DFT results

Within DFT-r2SCAN, the (110) surface of La5SSe4 [I4/mmm] (9.0 Å film) (remark: doubtful) is found to have an electronic density of states near the Fermi level (within about 0.2 eV) of 0.402 states/eV per atom. The (101) surface of Co3Ni2Al5 [P4/mmm] (11.1 Å film) was studied in DFT-r2SCAN, where its electronic density of states near the Fermi level (within about 0.2 eV) equals 0.423 states/eV per atom, its electron spin polarization in an energy window around EF equals -0.78 % and its maximum site-projected spin moment equals 1.802 μB. Within HISS, the (110) surface of FeTa5 [P4/mmm] (6.7 Å film) is found to have an electronic density of states near the Fermi level (within about 0.2 eV) of 0.490 states/eV per atom, an electron spin polarization in an energy window around EF of -24.77 % and a maximum site-projected spin moment of 2.776 μB. Within HSE12s, a (001) film of Ti2Co (about 10 Å thick ({100} on the underlying cubic axes)) is found to have an electronic density of states near the Fermi level (within about 0.2 eV) of 0.315 states/eV per atom, an electron spin polarization in an energy window around EF of 44.79 % and a maximum site-projected spin moment of 1.767 μB.